{"compound": "monoclinic HfO2", "space_group": "P21/c", "system": "Nb on Hf's site next to Zr on Hf's site, charge -1, spin 1, about C1 symmetry, nucleus: O with 1 Zr at 1.99 Å, 1 Hf at 2.07 Å and 1 Nb at 2.12 Å, 2.12 Å from the atom with the most spin", "method": "PBEsol on HSE06 geometries", "isotropic hyperfine interaction with the oxygen-17 nucleus [MHz]": 3.92, "electron–nuclear dipolar coupling constant T for ¹⁷O (A∥ = A_iso + 2T) [MHz]": -1.12, "¹⁷O quadrupole coupling constant [MHz]": -1.37, "integrated spin magnetization in the atom's Voronoi volume [electrons]": 0.074}
{"compound": "sapphire (alumina)", "system": "Pt_Al defect, charge 0, spin 1/2, about C1 symmetry, nucleus: O with 3 Al at 1.87 to 2.04 Å and 1 Pt at 2.03 Å, 2.03 Å from the atom with the most spin", "method": "r2SCAN on HSE06 geometries", "remark": "in a test radical the isotropic part was over 25% off the all-electron value", "isotropic hyperfine interaction with the oxygen-17 nucleus [MHz]": -14.8, "electron–nuclear dipolar coupling constant T for ¹⁷O (A∥ = A_iso + 2T) [MHz]": -3.53}
{"compound": "monoclinic ZrO2", "space_group": "P21/c", "system": "Ti on Zr's site next to a vacancy of O, charge -1, spin 1/2, on the O site with 3 Zr at a mean 2.09 Å, about C1 symmetry, nucleus: O with 3 Zr at 2.12 to 2.20 Å and 1 Ti at 2.40 Å, 2.4 Å from the atom with the most spin", "method": "PBEsol on HSE06 geometries", "isotropic hyperfine interaction with the oxygen-17 nucleus [MHz]": -3.61, "electron–nuclear dipolar coupling constant T for ¹⁷O (A∥ = A_iso + 2T) [MHz]": -0.76, "¹⁷O quadrupole coupling constant [MHz]": -1.00, "integrated spin magnetization in the atom's Voronoi volume [electrons]": 0.009}
{"compound": "zircon-type ZrSiO4", "system": "P_Si–P_Si complex, charge +1, spin 1/2, about Cs symmetry, nucleus: O with 1 P at 1.52 Å and 2 Zr at 2.27 to 2.34 Å, 2.27 Å from the atom with the most spin", "method": "DD-PBE0 on HSE06 geometries", "remark": "this charge is never the stable one", "isotropic hyperfine interaction with the oxygen-17 nucleus [MHz]": 6.83, "electron–nuclear dipolar coupling constant T for ¹⁷O (A∥ = A_iso + 2T) [MHz]": -0.94, "¹⁷O quadrupole coupling constant [MHz]": -5.32, "integrated spin magnetization in the atom's Voronoi volume [electrons]": 0.038}
{"compound": "zincite (zinc oxide)", "system": "Mg_Zn–Li_Zn complex, charge 0, spin 1/2, about Cs symmetry, nucleus: O with 1 Li at 1.88 Å and 3 Zn at 1.94 to 1.95 Å, 3.41 Å from the atom with the most spin, mean of 2 alike", "method": "r2SCAN on HSE06 geometries", "remark": "in a test radical the isotropic part was over 25% off the all-electron value", "isotropic hyperfine interaction with the oxygen-17 nucleus [MHz]": -3.38, "electron–nuclear dipolar coupling constant T for ¹⁷O (A∥ = A_iso + 2T) [MHz]": -4.38}
{"compound": "rutile GeO2", "space_group": "P42/mnm", "system": "Au on Ge's site, charge 0, spin 1/2, about C2h symmetry, nucleus: O with 2 Ge at 1.87 to 1.92 Å and 1 Au at 1.96 Å, 1.96 Å from the atom with the most spin, mean of 2 alike", "method": "HSE06", "isotropic hyperfine interaction with the oxygen-17 nucleus [MHz]": -9.41, "electron–nuclear dipolar coupling constant T for ¹⁷O (A∥ = A_iso + 2T) [MHz]": -2.75, "¹⁷O quadrupole coupling constant [MHz]": 10.4, "η": 0.46, "integrated spin magnetization in the atom's Voronoi volume [electrons]": 0.011, "PAW-sphere s spin population of the atom [electrons]": 0.001}
{"compound": "beta-gallium oxide", "space_group": "C2/m, no. 12", "system": "Li_Ga–In_Ga complex, charge -1, spin 1/2, on the Ga site with 4 O at a mean 1.84 Å and the Ga site with 6 O at a mean 2.00 Å, about C1 symmetry, nucleus: O with 3 Ga at 1.85 to 1.95 Å, 2.76 Å from the atom with the most spin", "method": "DD-PBE0 on HSE06 geometries", "isotropic hyperfine interaction with the oxygen-17 nucleus [MHz]": -3.24, "electron–nuclear dipolar coupling constant T for ¹⁷O (A∥ = A_iso + 2T) [MHz]": -3.62, "¹⁷O quadrupole coupling constant [MHz]": 7.07, "integrated spin magnetization in the atom's Voronoi volume [electrons]": 0.017}
{"compound": "antiferrodistortive strontium titanate", "system": "Ag_Ti defect, charge 0, spin 1/2, about C1 symmetry, nucleus: O with 1 Ag at 1.97 Å, 1 Ti at 2.02 Å and 3 Sr at 2.59 to 2.83 Å, 1.97 Å from the atom with the most spin", "method": "r2SCAN on HSE06 geometries", "remark": "this charge is never the stable one; some of the distortion may be the host's own; in a test radical the isotropic part was over 25% off the all-electron value", "isotropic hyperfine interaction with the oxygen-17 nucleus [MHz]": -15.9, "electron–nuclear dipolar coupling constant T for ¹⁷O (A∥ = A_iso + 2T) [MHz]": -6.58}
{"compound": "rutile titanium dioxide", "space_group": "P4_2/mnm, no. 136", "system": "Ni_Ti defect, charge +1, spin 1/2, about C1 symmetry, nucleus: O with 1 Ni at 1.85 Å and 2 Ti at 2.19 to 2.24 Å, with the most spin", "method": "PBEsol on HSE06 geometries", "remark": "this charge is never the stable one; the ground state is unsure", "isotropic hyperfine interaction with the oxygen-17 nucleus [MHz]": -17.5, "electron–nuclear dipolar coupling constant T for ¹⁷O (A∥ = A_iso + 2T) [MHz]": -69.8, "¹⁷O quadrupole coupling constant [MHz]": -2.14, "integrated spin magnetization in the atom's Voronoi volume [electrons]": 0.494}
{"compound": "α-quartz silica", "system": "Tc_Si defect, charge 0, spin 1/2, about C2 symmetry, nucleus: O with 1 Si at 1.62 Å and 1 Tc at 1.86 Å, 1.86 Å from the atom with the most spin, mean of 2 alike", "method": "r2SCAN on HSE06 geometries", "remark": "the ground state is unsure; in a test radical the isotropic part was over 25% off the all-electron value", "isotropic hyperfine interaction with the oxygen-17 nucleus [MHz]": -9.81, "electron–nuclear dipolar coupling constant T for ¹⁷O (A∥ = A_iso + 2T) [MHz]": -11.6}
{"compound": "A-lanthanum oxide", "system": "O_i–Ge_La complex, charge +2, spin 1/2, about C1 symmetry, nucleus: O with 1 Ge at 1.77 Å and 3 La at 2.64 to 2.65 Å, 2.71 Å from the atom with the most spin", "method": "HSE06", "isotropic hyperfine interaction with the oxygen-17 nucleus [MHz]": -3.10, "electron–nuclear dipolar coupling constant T for ¹⁷O (A∥ = A_iso + 2T) [MHz]": -3.69, "¹⁷O quadrupole coupling constant [MHz]": -6.11, "η": 0.05, "integrated spin magnetization in the atom's Voronoi volume [electrons]": 0.018, "PAW-sphere s spin population of the atom [electrons]": 0.001}
{"compound": "HfSiO4", "space_group": "I41/amd", "system": "B on Si's site next to Y on Hf's site, charge -1, spin 1/2, about Cs symmetry, nucleus: O with 1 B at 1.48 Å, 1 Hf at 2.20 Å and 1 Y at 2.44 Å, with the most spin", "method": "r2SCAN on HSE06 geometries", "remark": "in a test radical the isotropic part was over 25% off the all-electron value", "isotropic hyperfine interaction with the oxygen-17 nucleus [MHz]": -64.0, "electron–nuclear dipolar coupling constant T for ¹⁷O (A∥ = A_iso + 2T) [MHz]": -75.3}